Calculated properties

With GGA-PBEsol, we obtain for C11b tungsten disilicide (under uniaxial strain of -3% in the [100] direction) a lattice constant c of 7.851 Å, a density of 10.11 g/cm³, a mean distance to the nearest neighbour of 2.592 Å, a shortest distance from Si to its first shell of neighbours of 2.592 Å, a longest distance from Si to its first shell of neighbours of 2.625 Å and a mean transverse strain of 0.619 %. In the lab, unstrained WSi2 (MoSi2 type (C11b), I4/mmm) shows a density of 9.75 g/cm³ (X-ray density). In the lab, unstrained WSi2 (tetragonal, I4/mmm) shows a = 3.212, c = 7.88 Å. Calculations on Li2PbTa2O7 [I4/mmm] with LDA (remark: doubtful: it includes the strain energy of another functional's geometry) yield a formation energy of -2.75 eV/atom. With r²SCAN, we obtain for PtCuAl4 intermetallic [Cmmm, #65] (under an applied pressure of 6 GPa) a density of states within about 0.2 eV of the Fermi level of 0.306 states/eV per atom. With LDA, we obtain for FeMo2 [P-3m1] (P-3m1 order with 50% unlike pairs) a density of states within about 0.4 eV of the Fermi level of 0.886 states/eV per atom, a spin polarisation near the Fermi level of 12.24 % and a largest spin moment on one atom of 2.134 μB. Calculations on ordered InP0.8Sb0.2 [I-4m2, #119] (under uniaxial strain of +1% in the [100] direction) with GGA-PBEsol yield a lattice constant c of 29.81 Å, a density of 5.004 g/cm³, a mean distance to the nearest neighbour of 2.585 Å, a shortest distance from Sb to its first shell of neighbours of 2.760 Å, a longest distance from Sb to its first shell of neighbours of 2.762 Å and a mean transverse strain of -0.279 %. Calculations on MgZnGe2O6 [R3, #146] with HSE yield a theoretical band gap of 5.16 eV. With HSE06@PBE, we obtain for W3MoTe8 [Pmm2] a theoretical smallest direct gap of 1.291 eV. With Tersoff (force field), we obtain for CSi3 [P3m1, #156] (under uniaxial strain of -1.2% in the [0001] direction) an energy relative to the unstrained cell of 1.917 meV/atom and a uniaxial stress, positive in tension of -3.520 GPa. With LDA, we obtain for NaLiAs2Se4 [Cm, #8] (under uniaxial strain of -2% in the [010] direction) (remark: doubtful) a mean electron effective mass of 0.09 m_e. Calculations on hafnium niobium sulfide (Hf3NbS8) [P2/m, #10] (under uniaxial strain of +3% in the [010] direction) with PBE+D3(BJ) (remark: doubtful) yield a density of states within about 0.4 eV of the Fermi level of 0.259 states/eV per atom. With GGA-PBE, we obtain for sulfur (S) [P3_121, #152] a shear modulus (Hill average) of 4.09 GPa, a Young's modulus (Hill average) of 10.28 GPa, an elastic constant C11 of 2.74 GPa, an elastic constant C12 of 1.05 GPa and an elastic constant C13 of 1.67 GPa. Experiment gives S (Fddd) a Young's modulus of 19.5 GPa. Experiment gives S (amorphous, glassy) a shear modulus of 2.1 GPa (273 K). Calculations on B2NP [R3m, #160] with PET-MAD-S 1.6 (machine-learned potential) (remark: without LO-TO splitting) yield a highest zone-center phonon frequency of 1008 cm-1. With vdW-DF, we obtain for scandium gold aluminum germanide (Sc2AuAlGe2) [Pmm2, #25] a density of states within about 0.2 eV of the Fermi level of 0.510 states/eV per atom. With HSE, we obtain for ordered Ge0.5Si0.5O2 [Cmmm, #65] (remark: doubtful: it includes the strain energy of another functional's geometry) an energy relative to the P-421m order of 4.608 meV/atom. With GGA-PBEsol, we obtain for ordered CdS0.6Se0.4 [R3m, #160] a hole mass (harmonic mean over directions) of 0.231 m_e. With r²SCAN, we obtain for molybdenum indium telluride (Mo3InTe3) [P6_3/m, #176] ((0001) plane strained biaxially by +3%) an energy relative to the unstrained cell of 7.327 meV/atom and a mean in-plane stress, positive in tension of 1.385 GPa. Calculations on W3MoGe2Si6 [C2/m] with SevenNet-l3i5 (machine-learned potential) yield a volume of 14.1 Å³/atom. With GGA-PBEsol, we obtain for ordered Ga0.25Al0.75N [Pm, #6] (strained +2.4% in shear between [100] and [010]) a hole mass (harmonic mean over directions) of 0.752 m_e, an energy relative to the unstrained cell of 1.991 meV/atom and a shear stress of 2.486 GPa. With GGA-PBEsol, we obtain for hafnium platinum germanide (HfPtGe) [P-62m, #189] (under an applied pressure of 2 GPa) a lattice constant a of 6.667 Å, a lattice constant c of 3.857 Å, a density of 14.97 g/cm³, a mean distance to the nearest neighbour of 2.597 Å and a mean distance from the Pt site to its 12 nearest neighbours of 2.865 Å. Calculations on Fe4CoNi3 intermetallic [I4/mmm, #139] (under uniaxial strain of +3% in the [001] direction) with GGA-PBEsol yield a lattice constant a of 4.902 Å, a lattice constant c of 7.187 Å, a density of 8.816 g/cm³, a mean distance to the nearest neighbour of 2.451 Å, a shortest distance from Ni to its first shell of neighbours of 2.451 Å and a longest distance from Ni to its first shell of neighbours of 2.496 Å. With GGA-PBEsol, we obtain for AgAsO2 [P4mm] (at 1.5 GPa) a volume of 12.5 Å³/atom. With r²SCAN, we obtain for tantalum iridium oxide (TaIrO4) [Cmmm, #65] a density of states within about 0.2 eV of the Fermi level of 0.189 states/eV per atom. With GGA-PBE, we obtain for Ti6PtNi6Ga16 [Fm-3m] a net magnetic moment of 0.00 μB/atom. With CHGNet 0.3.0 (machine-learned potential), we obtain for CsCl-type LiAu [Pm-3m] a volume of 15.4 Å³/atom.